First-principles data

Crystal & System & Theory & Remark & Lowest principal value of the elastic dipole (positive if it expands the crystal) (charge -1, Fermi level at the valence band top) [eV] & Middle principal value of the elastic dipole (positive if it expands the crystal) (charge -1, Fermi level at the valence band top) [eV] & Highest principal value of the elastic dipole (positive if it expands the crystal) (charge -1, Fermi level at the valence band top) [eV] \\
\hline
rhombohedral lanthanum aluminate & calcium substituting for lanthanum ($\mathrm{Ca_{La}}$), lowest-energy configuration for each charge state & HSE06 & rough, as the host's stress is far from linear; not checked against measurements & -2.6 & -2.6 & -1.8 \\